* K$_2$AgAs$_3$Se$_6$ in P2$_1$/c, silver-on-arsenic antisite (Ag$_{\mathrm{As}}$), crystallographic site 4e, x/a = 0.28, y/b = 0.09, z/c = 0.66: r²SCAN+rVV10 with HSE06 band edges transition level above valence band (+1/0) 0.11 eV, transition level below conduction band (+1/0) 2.03 eV, transition level above valence band (0/-1) 0.82 eV, transition level below conduction band (0/-1) 1.32 eV, transition level above valence band (-1/-2) 1.08 eV, transition level below conduction band (-1/-2) 1.06 eV
* SrMg$_2$Bi$_2$ in P$\bar{3}$m1, lithium dopant on a strontium site (Li$_{\mathrm{Sr}}$): DD-RSH-CAM transition level above valence band (0/-1) 0.02 eV, transition level below conduction band (0/-1) 1.25 eV